Simulation summary

At the r2SCAN+SOC level, a (110) slab of ScCuSnS3 (Cmc21, orthorhombic) (10.8 Å slab) shows an IP of 5.24 eV. At the r²SCAN level, a (001) slab of strontium tellurate (SrTeO4) (C2/c, monoclinic) (8.2 Å slab) shows an IP of 5.97 eV. At the sX-LDA level, an atomically thin sheet of ScTaS4 (P2/m, monoclinic) (2L) (remark: doubtful: this k-mesh is coarse for a metal) shows an IP of 6.64 eV. At the r2SCAN+D4 level, a (100) slab of ordered Na0.8Li0.2I (Immm, orthorhombic) (8.9 Å slab) shows an IP of 5.95 eV. According to HSEsol, a (010) slab of ordered In0.5Al0.5N (Pna21, orthorhombic) (6.6 Å slab) has an IP of 6.23 eV. At the HISS level, a neutral Se vacancy (site 1 of 4) in a sheet of ordered Sn0.75Ge0.25SSe (calculated in a cell of 36 atoms) shows an IP of 6.37 eV. At the HSEsol+SOC level, an atomically thin sheet of HBiSe2O6 (Cc, monoclinic) (2L) (remark: doubtful) shows an IP of 6.83 eV. At the r²SCAN level, a (010) slab of LaCoC2 (Cc, monoclinic) (10.8 Å slab) shows an IP of 2.87 eV.